DFT results

| Formula | Case | Method | Remark | (+1/0) charge transition level above the Ge VBM [eV] | Trap level depth E_c − E_t for the +1/0 transition, relative to E_c of germanium [eV] | Fermi level above the amorphous GeO2 VBM at which charge states +1 and 0 have equal formation energy [eV] | (+1/0) charge transition level below the CBM of amorphous GeO2 [eV] |
|---|---|---|---|---|---|---|---|
| •Ge≡O3 defect near the GeO2/Ge(110) interface | 2.0 Å from interface 2 on the amorphous GeO2 side | HSE06 | one site in one model; one charge is only metastable; this method missed its lab check | -0.03 | 0.69 | 3.35 | 1.84 |